Calculated properties

Within HSE06, a Si vacancy with N in place of C beside it near the interface of SiO2 on the polar faces of 4H-SiC (3.2 Å from the SiO₂/4H-SiC(0001) Si-face interface (interface 1), on the 4H-SiC side) (remark: one site in one model; the defect moves or rebonds away from this site; its rebonding leaves an atom further out short of a bond) is found to have a spin-only total magnetic moment of the supercell, charge state +1 of 0.00 Bohr magnetons.